At the HISS level, a 4H-decorated Si vacancy near the Si4O5N2/Si(001) interface (at a depth of 3.4 Å in the Si from interface 1) (remark: one site in one model; a nearby site is lower; a lower state of another sort isn't counted; a broken-symmetry spin state; not checked against measurements) shows an Eb relative to 4 free H atoms (positive if bound), at fixed charge q = 0 of 13.15 eV and a binding energy relative to 4 free H atoms (positive if bound), Fermi level at mid-gap of Si of 13.15 eV.